First-principles data

At the r2SCAN+rVV10 level, t-ZrO2(100) (space group P42/nmc) between Ti-terminated TiN(111) electrodes in short circuit (8 cation planes thick, clamped to the polar phase's lattice, pseudocubic indices, fourfold axis in the plane along the polar phase's long axis, rock-salt TiN strained to fit the film, abrupt single-domain model) (remark: not checked against measurements; a band edge is near the Fermi level in r2SCAN+rVV10, so carriers may spill into the film) shows a part of the energy relative to the polar capacitor that comes from the two interfaces and the field of -0.34 J/m².